DFT results

- KAgBr3 (R-3c): PET-MAD corrected by r²SCAN+rVV10, by classical dynamics (remark: an upper limit) log tracer diffusion coefficient of Ag (or its upper limit) at 600 K in the perfect crystal -8.31 log₁₀ of cm²/s
- KAgPtCl6 (R3), element: Ag, temperature: 600, vacancies: 0: PET-MAD corrected by r²SCAN+rVV10, by classical dynamics (remark: an upper limit) log tracer diffusion coefficient of Ag (or its upper limit) at 600 K in the perfect crystal -7.82 log₁₀ of cm²/s, log10 of Ag's ionic conductivity (or its upper limit) at 600 K in the perfect crystal, in dynamics under a potential corrected by DFT -3.69 S/cm
- ordered CsAgI0.5Br1.5 (Amm2): PET-MAD corrected by r²SCAN+rVV10, by classical dynamics (remark: an upper limit) log tracer diffusion coefficient of Ag (or its upper limit) at 600 K in the perfect crystal -8.42 log₁₀ of cm²/s, log10 of Ag's ionic conductivity (or its upper limit) at 600 K in the perfect crystal, in dynamics under a potential corrected by DFT -4.11 S/cm